First-principles data

Compound; Case; Method; Average length of the Ti–O bonds [Å]; Average length of the Ti–N bonds [Å]; Average distance between bridged Ti atoms [Å]; Closest intermolecular O···H contact [Å]; Closest intermolecular C···H contact [Å]; min. intermol. H-H dist. [Å]
solid Ti2(dmae)4(C2H4O2)2 (C2H4O2 has SMILES [O-]CC[O-]); molecular solid, space group: P-1, formula units per primitive cell: 1; rev-vdW-DF2; 1.939; 2.438; 3.318; 2.48; 2.81; 2.26